At the r2SCAN level, Rh2Ga2Sn in P-3m1 shows a min. optical phonon freq. at Γ (imag. as negative) of 95.30 cm⁻¹.
At the PBEsol level, Hf4RhZn in P4/mmm shows a min. optical phonon freq. at Γ (imag. as negative) of 62.53 cm⁻¹, a basal-plane ρ_e-ph at 300 K of 22.75 μΩ-cm, a ρ_ph(300 K) along c of 44.04 μΩ-cm, a λ_ep of 0.358 and an electronic MFP λ_e (T = 300 K) of 5.767 nm.
At the PBEsol level, L12 MnPt3 in Pm-3m (under biaxial strain of +1% in the (111) plane) shows a min. optical phonon freq. at Γ (imag. as negative) of 119.4 cm⁻¹.
At the r2SCAN level, MgNi2Al in P4/mmm (+2.25% uniaxial strain along [110], other dimensions held) shows a min. optical phonon freq. at Γ (imag. as negative) of 163.2 cm⁻¹.
At the PBEsol level, trigonal AuCuZn in P3m1 shows a min. optical phonon freq. at Γ (imag. as negative) of 35.61 cm⁻¹.
At the rev-vdW-DF2 level, hexagonal SrAuSi in P-6m2 shows a min. optical phonon freq. at Γ (imag. as negative) of 98.90 cm⁻¹.
At the r2SCAN level, tetragonal YNiHgSi2 in I-4m2 shows a min. optical phonon freq. at Γ (imag. as negative) of 78.48 cm⁻¹.
At the GFN1-xTB (tight binding) level, rhombohedral Sn4GeSi3 in R3m shows a min. optical phonon freq. at Γ (imag. as negative) of 18.53 cm⁻¹.